Simulation summary

ZnIn<sub>2</sub>SiN<sub>4</sub> in I-42m | SOGGA | lowest optical phonon at the zone centre (negative if imaginary): 139.9 cm⁻¹
CoNi<sub>5</sub> in P4/mmm, +1.6% uniaxial strain along [110], other dimensions held | r2SCAN meta-GGA | lowest optical phonon at the zone centre (negative if imaginary): 109.4 cm⁻¹
ZrNbSn in I4/mmm, +1% biaxial strain in the (110) plane | r2SCAN meta-GGA | lowest optical phonon at the zone centre (negative if imaginary): 85.53 cm⁻¹
GaAlB<sub>2</sub>P<sub>4</sub> in Amm2, -3% biaxial strain in the (001) plane, other dimensions held | HSE06 hybrid DFT | lowest optical phonon at the zone centre (negative if imaginary): 103.6 cm⁻¹